Bi₃SbSe₆(10-2) (P2₁/m) by r²SCAN+D4 => ionization potential 5.37 eV
Mo3B2 (P4/mbm), (301) surface by r2SCAN => work function 4.50 eV
Sr₃RhSn₃ (C2/m) by r2SCAN => magnetic moment 0.00 μB/atom
ZrCoGe (Pnma) by r2SCAN => elongation of the equilibrium shape 1.12, flatness of the equilibrium shape 1.068, share of the equilibrium shape on its main form of face 28 %, mean surface energy of the equilibrium shape 1.89 J/m², formation energy of a 5 nm particle -0.449 eV per atom, sphericity of the equilibrium shape 0.95
EuCu₄P₃(102) (P4/mmm) by RPBE => adsorption energy of N by RPBE 0.53 eV
W₇Mo₅ (Cmmm) by r2SCAN => shear modulus 146 GPa, Young's modulus 378 GPa
KNd₂CuS₄ (Cmcm) by HSE06 => density 4.34 g/cm³, energy above competing phases -13 meV/atom
Nb₂C (Pnma) by LDA => magnetic moment 0.00 μB/atom
La₆MoO₁₂ (R-3) by r2SCAN => shear modulus 54 GPa, Young's modulus 141 GPa
TiSnO₃(310) (I4/m) by r2SCAN => surface energy 0.32 J/m2
MgCd₂Se₃ (Cmc2₁) by r2SCAN => binding energy of a hydrogen-like donor 31.7 meV, orbital radius of a hydrogen-like donor 26.5 Å, static permittivity that screens a point charge 8.6
Sr3TeO4I2 (Amm2) by r2SCAN => magnetic moment 0.00 μB/atom
BaPt₂S₃ (P4₁2₁2) by a calculation of effective masses (r²SCAN on HSE06's structure, without spin-orbit coupling) => density-of-states mass of the electrons 4.26 mₑ, density-of-states mass of the holes 1.10 mₑ, mean hole mass 1.18 mₑ, electrons' least distance to the next band, among the states near their edge 0.00 eV, electron mass in the lightest direction 0.72 mₑ, electron mass in the heaviest direction 1.20 mₑ
Ba₃Al₂Si₂(001) (Immm) by the study of adsorption in the RPA (on RPBE's orbitals and structures) => energy of CO on one atom less that at its best other site, in the RPA 0.48 eV
Mg3Cd (P63/mmc) by r2SCAN => magnetic moment 0.00 μB/atom
Sr₅V₃O₁₃ (P6₃/m) by r²SCAN+rVV10 => formation energy -3.07 eV/atom
Tl₂Ca₃O₆ (Pbam) by r2SCAN => density 6.68 g/cm³, energy above competing phases -2 meV/atom, cohesive energy 4.63 eV/atom
Hf₃Zr₂N₄(101) (C2/m) by r2SCAN => adsorption energy of whole H2 in r2SCAN -0.18 eV
AlB2-type HfB2 (P6/mmm) by r2SCAN => elongation of the equilibrium shape 1, flatness of the equilibrium shape 1.02, mean surface energy of the equilibrium shape 3.177 J/m², formation energy of a 5 nm particle -0.819 eV per atom, sphericity of the equilibrium shape 0.94
SrAlSnH (P3m1) by r²SCAN+rVV10 => shear modulus 36 GPa, Young's modulus 85 GPa
ScPd₅(10-11) (P6/mmm) by r2SCAN => work function 4.35 eV
high-temperature BaGeO₃ by HSE06 => volume 17.2 Å³/atom
Td-WTe₂, without spin polarization by r²SCAN+D4 => volume 26.6 Å³/atom
CaLa₂Cu₂Pb₂As₄ (P-3m1) by r2SCAN => shear modulus 23 GPa, Young's modulus 59 GPa
Mn₃FeGa₄(110) (P4/mmm) by r2SCAN => surface energy 1.29 J/m2
Ba₈Zn₇Pt(CO₃)₈F₁₆ (P-6), without spin polarization by r2SCAN => density 5.22 g/cm³, cohesive energy 5.23 eV/atom
Fe₈Ir (R-3) by r2SCAN => density 9.72 g/cm³, energy above competing phases 1 meV/atom, cohesive energy 5.02 eV/atom, states at Fermi level 0.64 per eV per atom
Sb₄(CO₄)(PO₄)₃ (Cm) by vdW-DF-cx => magnetic moment 0.00 μB/atom
Ca2Nb3O8 (C2/m) by r2SCAN => magnetic moment 0.00 μB/atom
Li7Mg5 (C2/m) by r²SCAN+rVV10 => density 1.15 g/cm³, energy above competing phases 3 meV/atom, cohesive energy 1.74 eV/atom, states at Fermi level 0.42 per eV per atom
CaGdO₂ (R-3m), interstitial P by r2SCAN => change of the cell's net moment with one P atom added 0.68 μB
RhRuS₄(010) (P2₁/c) by BEEF-vdW, on RPBE's structures => adsorption energy of H by BEEF-vdW -0.30 eV, adsorption energy of S by BEEF-vdW 0.02 eV, adsorption energy of H less that of S by BEEF-vdW -0.32 eV